DFT results

We ran DFT-r2SCAN on V on Si's site with added H near the interface of nitrided SiO2 on the polar faces of 4H-SiC (Si-face 4H-SiC(0001)/nitrided SiO$_2$ interface 1, 3.1 Å on the 4H-SiC side) (remark: one site in one model; not checked against measurements) and found that its ΔE$_r$ for passivation at E$_F$ = (E$_c$ + E$_v$)/2 of 4H-SiC (atoms exchanged with H$_2$ molecules, negative = exothermic) is 0.93 eV.
We ran r²SCAN ΔSCF on r²SCAN+rVV10 geometries on a Cl atom (bonded to C of the surface) of reacted SiCl4 (split into Cl3Si (on O) and CH3Cl (with CH3 from the slab, with no bond to the surface)) on α-cristobalite SiO2(101) with 4.9 OCH3 per nm² (coverage 0.61 per nm²) (remark: its lab check passed, but had no case like this; other products may be lower) and found that its Cl 2p3/2 BE (vs. E$_{vac}$ of the adsorbate-free surface, one-point calibration to experiment) is 204.56 eV.